Computed values

Sr4Pd2In3 (C2/m) by r2SCAN => Pd–In nearest-neighbor distance 2.81 Å, Sr–Pd nearest-neighbor distance 3.07 Å
rhombohedral Ac6NpO12 (R-3, rhombohedral) by r2SCAN => Np–O nearest-neighbor distance 2.09 Å, Ac–O nearest-neighbor distance 2.44 Å
Ba2BiCuS5 (Cmc21) by r2SCAN+rVV10 => Cu–S nearest-neighbor distance 2.27 Å, Bi–S nearest-neighbor distance 2.58 Å, Ba–S nearest-neighbor distance 3.12 Å
cubic CoPtAl2 (Fm-3m, cubic) by r2SCAN => Co–Al nearest-neighbor distance 2.58 Å, Pt–Al nearest-neighbor distance 2.58 Å
Au3ZnGa2 (Pmmn) by r2SCAN => Au–Ga nearest-neighbor distance 2.59 Å, Au–Zn nearest-neighbor distance 2.60 Å
trigonal Cs3Be2PaO6 (P-3m1, trigonal) by r2SCAN => Be–O nearest-neighbor distance 1.56 Å, Pa–O nearest-neighbor distance 2.20 Å, Cs–O nearest-neighbor distance 3.01 Å
monoclinic Y2CuGa2 (C2/m, monoclinic) by r2SCAN => Cu–Ga nearest-neighbor distance 2.48 Å, Y–Cu nearest-neighbor distance 3.02 Å, Y–Ga nearest-neighbor distance 3.02 Å
rhombohedral La2Cu2Zn15 (R-3m, rhombohedral) by r2SCAN => shortest Zn–Zn distance 2.53 Å, shortest Cu–Cu distance 2.61 Å, La–Cu nearest-neighbor distance 3.14 Å
orthorhombic Mg2(O2)F5 (Cmmm, orthorhombic) by r2SCAN => shortest O–O distance 1.14 Å, Mg–F nearest-neighbor distance 1.94 Å
tetragonal Ti2VRh9 (P4/mmm, tetragonal) by r2SCAN => shortest Rh–Rh distance 2.65 Å, V–Rh nearest-neighbor distance 2.65 Å, Ti–Rh nearest-neighbor distance 2.68 Å
cubic NiPdCuSn (F-43m, cubic) by r2SCAN => Ni–Cu nearest-neighbor distance 2.65 Å, Ni–Sn nearest-neighbor distance 2.65 Å, Pd–Cu nearest-neighbor distance 2.65 Å
rhombohedral Cu2CoFe3(PO4)6 (R3, rhombohedral) by r2SCAN+U => P–O nearest-neighbor distance 1.51 Å, Co–O nearest-neighbor distance 1.90 Å, Fe–O nearest-neighbor distance 1.91 Å, Cu–O nearest-neighbor distance 2.08 Å
orthorhombic PbUO2(SeO3)2 (Pmc2_1, orthorhombic) by r2SCAN => Se–O nearest-neighbor distance 1.67 Å, U–O nearest-neighbor distance 1.81 Å, Pb–O nearest-neighbor distance 2.34 Å
triclinic C15H8Co2MoO8 (P-1, triclinic) by r2SCAN+rVV10 => H–C nearest-neighbor distance 1.08 Å, C–O nearest-neighbor distance 1.15 Å, shortest C–C distance 1.42 Å, Co–C nearest-neighbor distance 1.73 Å, Mo–C nearest-neighbor distance 1.96 Å
orthorhombic Pd5Zn6 (Immm, orthorhombic) by r2SCAN => Pd–Zn nearest-neighbor distance 2.57 Å
β-ZnB4O7 by r2SCAN => B–O nearest-neighbor distance 1.43 Å, Zn–O nearest-neighbor distance 2.02 Å
(NH4)2S (Fm-3m) by r2SCAN+rVV10 => N–H nearest-neighbor distance 1.05 Å, H–S nearest-neighbor distance 2.20 Å
tetragonal MnPdCu2 (P4/mmm, tetragonal) by r2SCAN => Mn–Cu nearest-neighbor distance 2.65 Å, Pd–Cu nearest-neighbor distance 2.65 Å
monoclinic MgAl2O4 (Cm, monoclinic) by r2SCAN => Al–O nearest-neighbor distance 1.79 Å, Mg–O nearest-neighbor distance 1.91 Å
orthorhombic VRuIr2 (Ama2, orthorhombic) by r2SCAN => V–Ru nearest-neighbor distance 2.64 Å, V–Ir nearest-neighbor distance 2.65 Å
triclinic NaFeTiTe3 (P-1, triclinic) by r2SCAN => shortest Fe–Fe distance 2.49 Å, Fe–Te nearest-neighbor distance 2.57 Å, Ti–Te nearest-neighbor distance 2.74 Å, Na–Te nearest-neighbor distance 3.18 Å
cubic Cs2InVBr6 (Fm-3m, cubic) by r2SCAN+U+rVV10 => V–Br nearest-neighbor distance 2.56 Å, In–Br nearest-neighbor distance 3.02 Å, Cs–Br nearest-neighbor distance 3.95 Å
orthorhombic Fr2SnAs2 (Ibam, orthorhombic) by r2SCAN+rVV10 => Sn–As nearest-neighbor distance 2.64 Å, Fr–As nearest-neighbor distance 3.80 Å
monoclinic HgIn5Br6 (C2/m, monoclinic) by r2SCAN+rVV10 => In–Br nearest-neighbor distance 2.90 Å, Hg–In nearest-neighbor distance 3.48 Å
CsPbRuBr6 (C2) by r2SCAN+rVV10 => Ru–Br nearest-neighbor distance 2.48 Å, Pb–Br nearest-neighbor distance 2.99 Å, Cs–Br nearest-neighbor distance 3.53 Å
trigonal La2AlSiBr2 (P3m1, trigonal) by r2SCAN+rVV10 => Al–Si nearest-neighbor distance 2.45 Å, La–Br nearest-neighbor distance 3.08 Å
monoclinic RbAgHfTeSe2 (P2_1/m, monoclinic) by r2SCAN+rVV10 => Ag–Se nearest-neighbor distance 2.63 Å, Hf–Se nearest-neighbor distance 2.71 Å, Ag–Te nearest-neighbor distance 2.83 Å, Rb–Se nearest-neighbor distance 3.39 Å
monoclinic Zr2AlGe (P2_1/m, monoclinic) by r2SCAN => Al–Ge nearest-neighbor distance 2.55 Å, Zr–Ge nearest-neighbor distance 2.79 Å
CaMgZn4 (F-43m) by r2SCAN => shortest Zn–Zn distance 2.66 Å, Ca–Zn nearest-neighbor distance 3.13 Å, Mg–Zn nearest-neighbor distance 3.13 Å
orthorhombic RbCuCl3 (Pbcn, orthorhombic) by r2SCAN+rVV10 => Cu–Cl nearest-neighbor distance 2.29 Å, Rb–Cl nearest-neighbor distance 3.35 Å
Rb5AuO2S (P4/mmm) by r2SCAN+rVV10 => Au–O nearest-neighbor distance 2.00 Å, Rb–O nearest-neighbor distance 2.65 Å, Rb–S nearest-neighbor distance 3.57 Å
cubic TiTaMn4 (F-43m, cubic) by r2SCAN => shortest Mn–Mn distance 2.43 Å, Ta–Mn nearest-neighbor distance 2.85 Å, Ti–Mn nearest-neighbor distance 2.85 Å